TiC (P63/mmc): theory against experiment

Lattice constant a. Measurements give 3.06 Å (hexagonal martensite, deformation-induced martensite). Calculations give 3.583 Å with GGA-PBEsol, 3.043 Å with r²SCAN and 3.614 Å with GGA-PBE.